reaction cyclo[C(CH3)(Si)CHCHCHCH]* → (MeCp)* + Si* on Si-terminated HfSi(210) (axes b < c < a) by rev-vdW-DF2 (remark: the barrier may be too low, as DFT didn't follow the whole path) -> breaking C-Si bond distance at the TS 2.44 angstrom, modulus of the imaginary harmonic frequency of the transition structure on a rigid slab 37 cm-1, net Bader charge of the adsorbate at the transition state -0.53 e, zero-point energy correction to the forward activation energy -0.03 eV